Calculated properties

Formula	Symmetry	System	Method	Result
orthorhombic MgLa$_{2}$Sn$_{8}$	Cmmm	Ga$_\text{Sn}$ center (site 2 of 3), 1 in 24	HSE06	density of states within about 0.4 eV of the Fermi energy 0.442 states/eV per atom
A15 Mo$_{3}$Sn	Pm$\bar{3}$n	Ga$_\text{Sn}$ center, 1 in 8	r2SCAN+SOC	density of states within about 0.4 eV of the Fermi energy 0.540 states/eV per atom
trigonal RhCoNiAl$_{3}$	P3m1	-	r2SCAN	density of states within about 0.4 eV of the Fermi energy 0.298 states/eV per atom; spin polarization near E$_{F}$ 30.61 %; maximum local spin moment 1.086 Bohr magnetons
Au12AgZn3	P4/mmm	neutral Au vacancy (site 2 of 5), 32-atom cell	r2SCAN	density of states within about 0.4 eV of the Fermi energy 0.272 states/eV per atom
tetragonal Co$_{2}$NiAl	I$\bar{4}$m2	-	HSE06	density of states within about 0.4 eV of the Fermi energy 0.359 states/eV per atom; spin polarization near E$_{F}$ -24.49 %; maximum local spin moment 1.910 Bohr magnetons
monoclinic GeBiTe$_{3}$	P2$_{1}$/m	-	optB88-vdW	density of states within about 0.4 eV of the Fermi energy 0.620 states/eV per atom
Ca2ZnGa3Al4	P-4m2	neutral Ga interstitial, 30-atom cell	HISS	density of states within about 0.4 eV of the Fermi energy 0.212 states/eV per atom
Mn3Fe3Pt2Ni2	P4mm	-	PBEsol	density of states within about 0.4 eV of the Fermi energy 0.979 states/eV per atom; spin polarization near E$_{F}$ -7.54 %; maximum local spin moment 3.510 Bohr magnetons
orthorhombic SrAg$_{5}$Al$_{7}$	Imm2	Pd$_\text{Ag}$ center (12-fold site), 20% Pd	HSE06	density of states within about 0.4 eV of the Fermi energy 0.252 states/eV per atom
monoclinic La$_{3}$Y$_{5}$Bi$_{4}$As$_{2}$Te$_{2}$	Cm	-	r2SCAN	density of states within about 0.4 eV of the Fermi energy 0.319 states/eV per atom; ΔH$_{mix}$ relative to La$_{4}$Bi$_{2}$AsTe (P2/m) and Y$_{4}$Bi$_{2}$AsTe (P2/m) 22.97 meV/atom
Pt2Si	I4/mmm	Re substituting for Si, 1 in 8	HSE06	density of states within about 0.4 eV of the Fermi energy 0.242 states/eV per atom; spin polarization near E$_{F}$ 5.45 %; net spin magnetisation per cell 2.16 Bohr magnetons; maximum local spin moment 1.634 Bohr magnetons
trigonal Hf$_{6}$VBi$_{2}$	P31m	-	r2SCAN	density of states within about 0.4 eV of the Fermi energy 0.713 states/eV per atom